Simulation summary

[rev-vdW-DF2] Al2PBr (P-6m2, hexagonal), at p = 2 GPa: volume = 24.4 Å³/atom
[SCAN] ordered Hf0.5Ti0.5S2 (Pc, monoclinic): electron effective mass = 0.92 m_e